DFT results

gaseous Y(OEt)3 / PBE0-D3(BJ) / dipole moment: 0.07 D / HOMO energy: -7.09 eV / calculated HOMO-LUMO gap: 5.71 eV / zero-point energy: 547.0 kJ/mol / standard entropy at 298 K: 557 J/(mol K) / harmonic wavenumber of the strongest infrared band: 1195 cm-1
Si(100)-2×1:H, with a single H on every dimer atom, reaction Si-H* + SiH3(NSi2H6) → Si-NSi2H6* + SiH4, 1.18 nm² slab cell, gas phase at 10 Pa / transition-state theory on ωB97M-V//r2SCAN+rVV10 (remark: r2SCAN+rVV10 missed its lab check on sticking probabilities; the saddle covers only part of the step; with estimated vibrations) / log10 of the net rate per site in s⁻¹, ignoring competing reactions (150 °C): -16.6 / log10 of the net rate per site in s⁻¹, ignoring competing reactions (250 °C): -13.8 / log10 of the net rate per site in s⁻¹, ignoring competing reactions (350 °C): -11.9 / log10 of the net rate per site in s⁻¹, ignoring competing reactions (450 °C): -10.5
the gas-phase ion-pair formation e⁻ + SnH2(iPr) → SnH2⁻ + iPr⁺ + e⁻ / CCSD(T)//ωB97X-D3(BJ) (remark: not checked against measurements) / thermochemical threshold energy at 0 K: 7.68 eV
amorphous SiO2 with 4.1×10¹⁴ OH/cm², bis(cyclopentadienyl)dihydridomolybdenum adsorbed on a full inhibitor layer of bis(dimethylamino)dimethylsilane (bound by SiMe2(NMe2)2 + H* → SiC4H12N* + C2H7N; 2.1 per nm²), less one molecule per cell,, in-plane cell area 1.45 nm² / transition-state theory on optB88-vdW//r2SCAN+rVV10 (remark: not checked against measurements; one patch of a glass that a learned potential made; the reference layer relaxed to a lower form; the slab has a lower form; with estimated vibrations) / Arrhenius activation energy of molecular desorption (250 °C): 0.91 eV / log10 of the rate constant of molecular desorption in s⁻¹ (150 °C): 6.2 / log10 of the rate constant of molecular desorption in s⁻¹ (250 °C): 8.3 / log10 of the rate constant of molecular desorption in s⁻¹ (350 °C): 9.7
O-site N dopant in amorphous InGaZnO (In/Ga/Zn = 10/1/1), O site originally coordinated by Zn (2.03 Å) and three In (2.13, 2.16 and 2.37 Å) / HSE06 (relaxed in HSE06) (remark: a learned potential made the glass; not checked against measurements, and a related check on crystals missed; one site in one model; includes a lasting rearrangement of the glass) / effective correlation energy U: -0.43 eV
gas-phase reaction Al(iPr-amd)(CH3)2 → Al(CH3CH(CH2)NC(CH3)NCH(CH3)CH3)(CH3) + CH4, iPr-amd: N,N'-diisopropylacetamidinate / r2SCAN-D4//PBE0-D3(BJ) (remark: the same calculation in ωB97M-V missed its lab check on main-group barriers) / activation enthalpy at 298 K (one step): 263.1 kJ/mol
CH3CH2CH2CH2 adsorbed on Si-terminated ZrSi2(021) (axes c < a < b) / rev-vdW-DF2 / net Bader charge on the adsorbate: -0.68 e / work function change on adsorption (one adsorbate per 0.92 nm²): -0.57 eV / highest harmonic wavenumber of the adsorbate: 3002 cm-1
Au5Ca in F-43m, #216, r2SCAN-relaxed structure / r²SCAN / mean Fermi velocity: 8.29 ×10⁵ m/s
Σ9(11 11 -1)/(-1-11)[1-10] asymmetric tilt grain boundary of fcc copper / r²SCAN / radius of the largest interstitial hole, to the nearest nucleus: 1.96 Å
amorphous Ga-Zn oxide (Ga:Zn = 1:5), Ga atom (neighbours O at 1.84, 1.85 and 1.87 Å; nearest metal Zn at 2.91 Å; 1.74 Å from the defect) with the most spin in its sphere at an O vacancy (charge +1; the missing O was bonded to 1 Ga and 3 Zn; nearest metals Ga at 1.7 Å, Zn at 1.9 Å, Zn at 2.5 Å, Zn at 2.7 Å and Ga at 3.2 Å) / LAK on r2SCAN geometries (remark: a learned potential made the glass; this form is never the stable one in HSE06) / net s spin on the atom (in its PAW sphere): 0.108 electrons / net p spin on the atom (in its PAW sphere): 0.108 electrons / net d spin on the atom (in its PAW sphere): 0.003 electrons
titanium-doped tetragonal-phase ZrO2 (P42/nmc), doping level 6.25% of cation sites, polar-phase (001) in-plane lattice, ε∥ = -2%, this phase in its lowest-energy epitaxial orientation, single quasirandom Zr30Ti2O64 supercell / GGA-PBEsol (remark: not checked against measurements) / shortest edge of the pseudocubic cell: 4.929 Å / middle edge of the pseudocubic cell: 5.144 Å / longest edge of the pseudocubic cell: 5.225 Å
H at an interstitial site in amorphous In-Ga oxide (In:Ga = 3:1 at. ratio), 180-atom model no. 4 / HSE06 (remark: a learned potential made the glass; not checked against measurements; the RPA puts such levels lower in energy; the trap may ionise in a larger cell) / transition level below conduction band (+1/-1, between each charge's most stable site): -0.90 eV
formation of Mo(SiH3O)(OH)Br2 from MoO2Br2 and SiH4 via gas-phase addition / transition-state theory with Eckart tunneling on PW6B95-D3(BJ)//ωB97X-D3(BJ) (remark: not checked against measurements; needs a change of spin, so may be far slower; may be far slower at low pressure; a path in another spin may be far faster) / log10 of the rate constant in cm³ molecule⁻¹ s⁻¹ (100 °C, singlet path, high-pressure limit): -35.9 / log10 of the rate constant in cm³ molecule⁻¹ s⁻¹ (200 °C, singlet path, high-pressure limit): -31.3 / log10 of the rate constant in cm³ molecule⁻¹ s⁻¹ (300 °C, singlet path, high-pressure limit): -28.3 / log10 of the rate constant in cm³ molecule⁻¹ s⁻¹ (400 °C, singlet path, high-pressure limit): -26.0
amorphous In-Ga-Zn-O (In:Ga:Zn = 4:2:3), In atom (with a share of the trapped electrons; neighbours O at 2.14, 2.15 and 2.24 Å; nearest metal Zn at 2.52 Å; 1.83 Å from the defect) at an O vacancy holding one H (charge -1; as H on metal; the missing O was bonded to 1 In, 1 Ga and 1 Zn; nearest metals Zn at 1.8 Å, In at 1.8 Å, In at 2.8 Å, In at 2.9 Å and Ga at 3.1 Å) / LAK ΔSCF on r2SCAN geometries (remark: not checked against measurements; a learned potential made the glass; metals trap two of the electrons, and in HSE06 such forms are almost never as stable as charge +1; without the cell's charged background, about 0.2 eV higher per unit of positive charge) / core-level In 3d binding-energy shift (relative to its element's mean in the defect-free film): -0.54 eV
I⁻ + MoCl⁺ ion-pair channel of gas-phase MoClI under electron impact / PBE0-D3(BJ)//ωB97X-D3(BJ) (remark: not checked against measurements) / thermochemical threshold energy at 0 K: 7.83 eV
AlN(10-10), with one NH2 on each top Al and one H on each top N, band of the C-H stretch of CH2 bonded to C and N (the 3rd highest in wavenumber of 3 such; 4 modes per cell) at the reacting site after the step N-H* + Hf(NEtMe)4 → N-Hf(NEtMe)3* + HNEtMe, 0.9 nm² cell / r2SCAN+rVV10 (remark: noisy force constants; the product may have lower forms) / harmonic wavenumber (intensity-weighted mean): 2893 cm-1 / anharmonic wavenumber (Morse estimate): 2757 cm-1 / harmonic wavenumber with D in place of H: 2116 cm-1
YAG (YAG) in Ia-3d, #230, Ti-for-Y substitution / DD-RSH-CAM (remark: this method missed its lab check on levels) / zero phonon line (electron capture at charge +1): 4.33 eV / relaxation energy (electron capture at charge +1): 1.37 eV / mean phonon energy (electron capture at charge +1): 78 meV / classical barrier to nonradiative capture (electron capture at charge +1): 1.61 eV / emission peak if radiative (electron capture at charge +1): 2.97 eV / emission width at 300 K (electron capture at charge +1): 0.81 eV
interstitial H near the interface of monoclinic HfO2(001) on amorphous SiO2, 2.3 Å into the monoclinic HfO2 from interface 2, bonded to 1 O at charge +1, bonded to 2 Hf at charge -1 / r²SCAN (remark: one site in one model; its depth differs with its charge; the same calculation in HSE06 missed its lab check) / effective correlation energy U (charge 0): -3.90 eV
the gas-phase oxidative addition Rh(CH2CHCH2)(CO)2 + SiH2Cl2 → Rh(CH2CHCH2)(SiH2Cl)Cl(CO)2 / transition-state theory with Eckart tunneling on ωB97M-V//ωB97X-D3(BJ) (remark: this method missed its lab check on rates; may be far slower at low pressure) / log10 of the rate constant in cm³ molecule⁻¹ s⁻¹ (100 °C, high-pressure limit): -25.5 / log10 of the rate constant in cm³ molecule⁻¹ s⁻¹ (200 °C, high-pressure limit): -23.4 / log10 of the rate constant in cm³ molecule⁻¹ s⁻¹ (300 °C, high-pressure limit): -22.0 / log10 of the rate constant in cm³ molecule⁻¹ s⁻¹ (400 °C, high-pressure limit): -20.9
gas-phase electron-impact dissociative ionization TiH2F2 + e⁻ → TiH2F⁺ (rearranged) + F + 2e⁻ / PBE0-D3(BJ)//ωB97X-D3(BJ) (remark: not checked against measurements) / thermochemical threshold energy at 0 K: 13.44 eV
Σ73 (11 5 0)[001] symmetric tilt grain boundary in bcc Mo / GGA-PBEsol (remark: not checked against measurements) / work of separation: 4.71 J/m²
freestanding (-111)-oriented monoclinic ZrO2 (P21/c) thin film with a thickness of 5 cation layers, substitutional NH on O sites, 2 per side per 44 Å² cell / r2SCAN+rVV10 (remark: not checked against measurements) / mean cation Bader charge in cation layer 1 (counted from the surface, mean of both faces): 2.60 e / mean cation Bader charge in cation layer 2 (counted from the surface, mean of both faces): 2.66 e / mean cation Bader charge in cation layer 3 (counted from the surface, mean of both faces): 2.67 e
niobium phosphide in I41md, #109 / r²SCAN (remark: not checked against measurements) / bulk ballistic conductance per area at 300 K (along [11-1]): 0.0354 ×10¹⁵ S/m²
hydroxylated monoclinic HfO2(-111), with 2.3 terminal OH and 2.3 bridging OH per nm², reaction O-Hf(MeCp)2(OMe)* + H2O → O-Hf(MeCp)2(OH)* + MeOH (co-reactant's ligand exchange; following O-H* + Hf(MeCp)2Me(OMe) → O-Hf(MeCp)2(OMe)* + CH4; the grafted Hf is bonded to one O of the surface), 1.31 nm² cell / ωB97M-V//r2SCAN+rVV10 (remark: not checked against measurements) / adsorption energy before reaction (negative if bound): -1.26 eV / reaction energy (from the separated reactants to the separated products): 0.08 eV / reaction energy (from the separated reactants to the separated products, at the best site found): -0.15 eV / reaction energy (from the separated reactants to the adsorbed products, before desorption): -0.52 eV / desorption energy of the gaseous product: 0.61 eV